At the r2SCAN level, ScMn2Si2 in Pbcm shows a net magnetic moment of 0.0 μB per atom.

According to r2SCAN+U, Mn2NbO12V3 in C2/m has a net magnetic moment of 0.6 μB per atom.

According to r2SCAN, AgAl5Pd4 in P4/mmm has a calculated band gap of 0.0 eV.

At the r2SCAN+rVV10 level, C12H12N2O2 in P21/c shows a mean Bader basin volume (C) of 9.3 Å³, a mean Bader basin volume (H) of 5.2 Å³, a mean Bader basin volume (O) of 16.2 Å³ and a mean Bader basin volume (N) of 15.0 Å³.